{"compound": "ScVIr₆", "space_group": "P4/mmm, #123", "method": "PET-OMat-S (machine-learned potential)", "energy relative to the composition-weighted average of VIr₃ and ScIr₃ in their Pm3̄m forms [meV atom⁻¹]": -10.29}